First-principles data

compound & space group & case & functional & remark & result \\
\hline
WTiSe3Te & P3m1 & - & vdW-DF3-opt2 & - & atomic volume 22.1 A^3/atom \\
Co4FeGe3 & P4/mmm, tetragonal & - & HSE12s & - & calculated E_gap 0.00 eV \\
CdGeK2S4 & I-4, tetragonal & - & LDA & - & formation energy from the elements -0.94 eV per atom \\
AlNaSSe3Zn2 & Cm, monoclinic & - & r2SCAN+D4 & doubtful: it includes the strain energy of another functional's geometry & formation energy from the elements -1.04 eV per atom \\
Cd2Mg2SSe3 & P3m1, trigonal & - & MACE-MPA-0 (machine-learned potential) & - & formation energy from the elements -0.96 eV per atom \\
aluminum nitride & - & -1.6% biaxial strain in the (11-20) plane & MEAM (force field) & - & ΔE vs. the undeformed cell 3.406 meV per atom; average of the two in-plane principal stresses (tension taken as positive) -2.689 GPa \\
nickel nitride & P-6m2, hexagonal & - & r2SCAN & - & second-order elastic constant C12 146.2 GPa; second-order elastic constant C13 130.9 GPa; second-order elastic constant C33 372.2 GPa; second-order elastic constant C44 62.44 GPa; largest on-site spin moment 0.755 Bohr magnetons; Poisson's ratio (Hill) 0.319 \\
BaNiOS & Cmcm, orthorhombic & - & HSE06 & - & atomic volume 18.7 A^3/atom \\
zincblende magnesium telluride & - & +1% uniaxial strain along [001] & PBEsol+D3(BJ)-ATM & - & lowest optical-branch frequency at the BZ center (negative for an imaginary mode) 248.7 cm-1; average high-frequency dielectric constant 5.617; mean long-wavelength refractive index 2.370; double refraction (ne − no) 0.005 \\
InN4Sc3 & I4/mmm, tetragonal & at 3 GPa & GW (G0W0@PBE) & - & calculated Eg^dir 1.725 eV \\
BeHg2Te4Zn & Pmm2, orthorhombic & - & PBEsol & - & bulk modulus K 48 GPa \\
Al4As5Ga & I-4, tetragonal & - & GFN1-xTB (tight binding) & - & bulk modulus K 65 GPa \\